Simulation summary

Mg$_{2}$CdZn$_{3}$O$_{6}$ in Cm, No. 8 | HSEsol (remark: doubtful: it includes the strain energy of another functional's geometry) | ΔE$_{mix}$ vs. R3m MgZnO$_{2}$ and R3m CdZnO$_{2}$ -7.771 meV atom⁻¹